Computed values

a learned potential (on structures that it relaxed and DFT didn't) predicts that corundum-type dicobalt trioxide (ion: Cu, by: interstitial, directions: 1) has a migration barrier for interstitial Cu along the easiest path, by a learned potential of 3.03 eV.
a learned potential (on structures that it relaxed and DFT didn't) gives dysprosium digermanate (Dy2Ge2O7) (space group Fd-3m) (ion: Cu, by: interstitial, directions: 1) a migration barrier for interstitial Cu along the easiest path, by a learned potential of 2.00 eV.
a learned potential (on structures that it relaxed and DFT didn't) predicts that MgSc6C2O6 (space group Fm-3m) (ion: Cu, by: interstitial, directions: 1) has a migration barrier for interstitial Cu along the easiest path, by a learned potential of 4.92 eV.
a learned potential (on structures that it relaxed and DFT didn't) gives nickel orthovanadate (Ni3V2O8) (space group P4332) (ion: Cu, by: interstitial, directions: 1) a migration barrier for interstitial Cu along the easiest path, by a learned potential of 2.67 eV.
a learned potential (on structures that it relaxed and DFT didn't) predicts that α-chromium sesquioxide (ion: Cu, by: interstitial, directions: 1) has a migration barrier for interstitial Cu along the easiest path, by a learned potential of 2.99 eV.
a learned potential (on structures that it relaxed and DFT didn't) gives Mg2Sc2Sn2O9 (space group P-3c1) (ion: Cu, by: interstitial, directions: 1) a migration barrier for interstitial Cu along the easiest path, by a learned potential of 1.78 eV.
a learned potential (on structures that it relaxed and DFT didn't) gives Ba5Ta4O15 (space group P63mc) (ion: Cu, by: interstitial, directions: 1) a migration barrier for interstitial Cu along the easiest path, by a learned potential of 2.32 eV.
a learned potential (on structures that it relaxed and DFT didn't) gives dysprosium orthogallate (DyGaO3) (space group Ia-3) (ion: Cu, by: interstitial, directions: 1) a migration barrier for interstitial Cu along the easiest path, by a learned potential of 0.97 eV.
a learned potential (on structures that it relaxed and DFT didn't) predicts that spessartine garnet Mn3Al2Si3O12 (ion: Cu, by: interstitial, directions: 1) has a migration barrier for interstitial Cu along the easiest path, by a learned potential of 1.00 eV.
a learned potential (on structures that it relaxed and DFT didn't) gives Al3VO6 (space group R3) (ion: Cu, by: interstitial, directions: 1) a migration barrier for interstitial Cu along the easiest path, by a learned potential of 2.33 eV.
a learned potential (on structures that it relaxed and DFT didn't) gives pyrochlore lutetium dititanate (ion: Cu, by: interstitial, directions: 1) a migration barrier for interstitial Cu along the easiest path, by a learned potential of 0.93 eV.
a learned potential (on structures that it relaxed and DFT didn't) predicts that LiSc2Ti2N5 (space group P41) (ion: Cu, by: interstitial, directions: 1) has a migration barrier for interstitial Cu along the easiest path, by a learned potential of 3.16 eV.
a learned potential (on structures that it relaxed and DFT didn't) predicts that CoAl3O6 (space group R-3c) (ion: Cu, by: interstitial, directions: 1) has a migration barrier for interstitial Cu along the easiest path, by a learned potential of 2.80 eV.
a learned potential (on structures that it relaxed and DFT didn't) gives HgZn6O7 (space group R3) (ion: Cu, by: interstitial, directions: 1) a migration barrier for interstitial Cu along the easiest path, by a learned potential of 1.45 eV.
a learned potential (on structures that it relaxed and DFT didn't) gives Ca13Cd4O17 (space group P4/mmm) (ion: Cu, by: interstitial, directions: 1) a migration barrier for interstitial Cu along the easiest path, by a learned potential of 3.13 eV.
a learned potential (on structures that it relaxed and DFT didn't) predicts that potassium pentavanadate (K3V5O14) (space group P31m) (ion: Cu, by: interstitial, directions: 1) has a migration barrier for interstitial Cu along the easiest path, by a learned potential of 1.19 eV.
a learned potential (on structures that it relaxed and DFT didn't) predicts that Si39C41 (space group P-4m2) (ion: Cu, by: interstitial, directions: 1) has a migration barrier for interstitial Cu along the easiest path, by a learned potential of 2.71 eV.
a learned potential (on structures that it relaxed and DFT didn't) predicts that Mg6Ge9N16 (space group P1) (ion: Cu, by: interstitial, directions: 1) has a migration barrier for interstitial Cu along the easiest path, by a learned potential of 4.71 eV.